Simulation summary

When Pd7Rh2(10-10) surface (P-31m, #162) (12.3 Å film) is calculated with r2SCAN, the work function is 4.7 eV.
We ran BLYP+D3 on the neutral P self-interstitial (P_i) in AlPS4 (aluminum thiophosphate) (C2/m, #12) (48-atom cell, from the pure elements) (remark: doubtful: it includes the strain energy of another functional's geometry) and found that its energy of formation is 2.7 eV.
When Os2Sb2TeS (P-1) is calculated with HSE06, the alloy formation enthalpy from the P21/c parent compounds OsSbTe and OsSbS is 63.36 meV/atom.
When NbTiZr2N4(110) surface (P4mm, #99) (6.7 Å film) is calculated with PBEsol (remark: doubtful), the density of states N(E) averaged over approximately E_F ± 0.2 eV is 0.450 states/eV per atom.